Computed values

Formula & Symmetry & Case & Functional & Result \\
\hline
SrNi$_9$ & P$\bar{1}$ & - & r2SCAN & shear modulus G 29 GPa; Young's modulus of elasticity 78 GPa \\
BiScO$_3$ & R3c & - & r²SCAN+rVV10 & net magnetic moment μ 0.0 μB per atom \\
Cs4Mg3Br4Cl6 & Cmce & temperature: 300 & r2SCAN & κ$_L$ along the highest-κ direction at room temperature (r2SCAN, BTE) 0.40 W/mK; Tr(κ$_L$)/3 of the isotopically pure material at room temperature (BTE, r2SCAN functional) 0.35 W/mK; Γ$_{4ph}$/Γ$_{total}$ of heat-carrying phonons at room temperature (r2SCAN, BTE) 17.4 %; κ-weighted median phonon MFP (r2SCAN, BTE, 300 K) 5.7 nm; a-axis lattice thermal conductivity at room temperature (r2SCAN, phonon BTE) 0.37 W/mK; lattice thermal conductivity along the b axis at room temperature (BTE, r2SCAN) 0.27 W/mK \\
Li$_4$MgZn$_{12}$Al$_{12}$ & I$\bar{4}$3m & - & r2SCAN & energy width of the hyperbolic regime 0.00 eV; C* 3; lightness L* 90; a* 0.00; yellowness (b*) -3; minimum plasma energy over polarizations 4.04 eV \\
CsWO$_3$ & Pm$\bar{3}$m & - & r2SCAN & minimum plasma energy over polarizations 4.98 eV; ω$_p$,mid/ω$_p$,max (principal values) 1; integrated solar absorptance A$_{sol}$ of an optically flat surface 38 %; visible light transmission (VLT) at 10 nm film thickness 97 %; −Re(ε)/Im(ε) at a wavelength of 633 nm 2.87; reflectivity at 633 nm 71 % \\
GaAl$_2$P$_3$ & Cc & - & r2SCAN & bulk modulus 89 GPa \\
chalcopyrite AgAlSe$_2$ & I$\bar{4}$2d & carriers: both & HSE06 & HSE06 minimum direct CB1–CB2 splitting near the CBM 0.95 eV; HSE06 minimum same-k energy spacing from the lowest conduction band to the next near the conduction band minimum (up to 5 eV) 0.95 eV; HSE06 hole effective mass along the lightest direction 0.70 m0; largest principal hole effective mass (HSE06) 1.10 m0; density of states effective mass of holes calculated with the HSE06 hybrid functional 1.00 m0; assured hole density-of-states effective mass (HSE06) 0.99 m0 \\
Nb3W & P4/mmm & (216) surface & r2SCAN & specific surface energy 2.8 J/m^2 \\
PdO$_2$ & Pnnm & gap: G0W0, wavelength: 248, thickness: 500 & r²SCAN+rVV10 with independent particles and G0W0's gap, at long wavelengths & zero-frequency IPA refractive index n(0) 4.21; zero-frequency birefringence at the independent-particle level 0.143 \\
Be$_2$B$_2$O$_5$ & Cmc2$_1$ & - & r2SCAN & average volume per atom 7 Å³ per atom \\
Sc$_3$Zr$_4$Tc$_{16}$Al & P3m1 & spin-orbit: if heavy & r2SCAN & logarithmic average phonon frequency ω$_{log}$ in r2SCAN, including any spin-orbit correction 15.4 meV; r2SCAN London penetration depth λ$_L$ in the clean limit, including any SOC correction 89 nm; r2SCAN superconducting coherence length in the clean limit, including any spin-orbit correction 10 nm; relative width of the superconducting gap distribution on the Fermi surface in r2SCAN, with any spin-orbit coupling correction 24 %; r2SCAN λ⟨ω²⟩ with spin-orbit correction where applied 380 meV² \\
KBi3 & Pm-3m & - & r²SCAN+rVV10 & net magnetic moment μ 0.0 μB per atom \\
Mg$_{15}$NiO$_{16}$ & P4/mmm & - & r²SCAN+U & r2SCAN+U BTE phonon MFP at 50% thermal conductivity accumulation at room temperature 254.8 nm; 4-phonon to total scattering rate ratio τ$_{4ph}$⁻¹/τ$_{tot}$⁻¹ for heat-carrying modes (phonon BTE, r2SCAN+U, 300 K) 5.0 % \\
Dy$_6$MgSc$_2$HfS$_{14}$ & P2/m & compare: mixture & LDA against the same mixture relaxed again & ΔE$_{LDA}$ vs. competing-phase mixture 31 meV atom⁻¹ \\
Sc3P2S & P63/mmc & - & r2SCAN & average volume per atom 19 Å³ per atom \\
Al4GeSiAs4 & Pmn21 & - & Boltzmann equation in r²SCAN & κ$_L$ anisotropy (max/min) at room temperature from the r²SCAN phonon BTE 1.42; lowest directional κ$_L$ at room temperature (r2SCAN, phonon BTE) 54.01 W/mK; mean phonon Γ/ω at room temperature (r2SCAN BTE) 0.25 %; mean phonon thermal conductivity at room temperature calculated with the r2SCAN functional 65.8 W/mK \\